Computed values

Nb2C (diniobium carbide) (P-3m1), at p = 12 GPa by LAK => DOS near E_F (about ±0.2 eV) 0.284 states/eV per atom, mean Fermi speed 3.705 10⁵ m/s
CdCuSSe (P3m1), at p = 4 GPa by DFT-PBE => DOS near E_F (about ±0.2 eV) 0.585 states/eV per atom, mean Fermi speed 3.661 10⁵ m/s
Zn2SSe (Cm), +3.6% shear strain between [001] and [010] by Stillinger-Weber (force field) => E(ε) − E(0) 3.385 meV atom⁻¹, shear stress 1.399 GPa
MnNiTe2 (R3m) by DFT (LDA) => total magnetic moment per atom 0.82 μB/atom
Cu3Al2 (C2/m), +1% biaxial strain in the (001) plane by PET-OMat-S (machine-learned potential) => E(ε) − E(0) 0.637 meV atom⁻¹, average in-plane normal stress (+ tensile, − compressive) 0.771 GPa
GaAlNAs (P3m1), uniaxial strain ε = +1.5% along [1-100] by DFT-PBEsol => average lateral strain -0.452 %
FeGeSi (Ima2), +3.6% [001]/[100] shear strain by DFT-PBE => mean NN distance 2.438 angstrom, minimum distance from Ge to its nearest neighbors 2.473 angstrom, maximum first-shell Ge–neighbour separation r_max 2.563 angstrom
SiO2 (silica) (I41/amd) by BLYP+D4 => energy per atom referenced to the C2 structure 104.5 meV atom⁻¹